monoclinic Mg2PdAu6 [No. 12] / PBEsol / DOS near E_F (about ±0.4 eV): 0.289 states/eV per atom
Zr3Ti5Co2Ag6 [I4mm] / r2SCAN / DOS near E_F (about ±0.4 eV): 0.882 states/eV per atom / maximum atom-resolved spin moment: 1.461 μB
tetragonal MgMn2Rh3 [No. 123], neutral rhodium-on-manganese antisite, 24 atoms per supercell / SOGGA / DOS near E_F (about ±0.4 eV): 0.940 states/eV per atom / spin polarization near the Fermi level: 45.24 % / maximum atom-resolved spin moment: 3.405 μB
monoclinic Hf2Zr4Nb2CN7 [No. 12], two solute atoms near each other / r2SCAN / DOS near E_F (about ±0.4 eV): 0.348 states/eV per atom